First-principles data

| Compound | Space group | System | Theory | Remark | Result |
|---|---|---|---|---|---|
| RhPd5 | P4/mmm, #123 | (110) surface, 7.7 Å thick film | OFR2 | doubtful | density of states within about 0.2 eV of the Fermi level 2.027 states/eV per atom |
| TaPd | P4/nmm, #129 | - | WC | - | density of states within about 0.2 eV of the Fermi level 0.577 states/eV per atom; mean Fermi velocity 4.680 10⁵ m/s |
| PdNi2 | Immm, #71 | (100) surface, 6.5 Å thick film | DFT-r2SCAN | - | density of states within about 0.2 eV of the Fermi level 1.134 states/eV per atom; spin polarisation near the Fermi level -73.12 %; largest spin moment on one atom 0.981 μB |
| AuTe2Cl | Cm, #8 | (010) surface, 6.0 Å thick film | vdW-DF2 | doubtful | density of states within about 0.2 eV of the Fermi level 0.352 states/eV per atom |